Calculated properties

With HSE06, we obtain for an O-vacancy defect near the SiO₂–4H-SiC(11̄00) interface (2.0 Å into the amorphous SiO2 from interface 1, at a site bonded to 2 Si) (remark: one site in one model; one charge is only metastable; a nearby site is lower; a lower state of another sort isn't counted; this method missed its lab check) a defect level (+2/0) above EV of 4H-SiC of -0.38 eV, an E_CBM − ε(+2/0) in 4H-SiC of 3.51 eV, a (+2/0) charge transition level above the a-SiO₂ VBM of 1.82 eV, a CTL (+2/0) depth below the a-SiO₂ CBM of 5.65 eV, a defect level (+1/0) above EV of 4H-SiC of -0.67 eV and an E_CBM − ε(+1/0) in 4H-SiC of 3.81 eV.